Within LDA, Ti₂MoTl (space group P4/mmm) is found to have a formation energy of -0.17 eV/atom.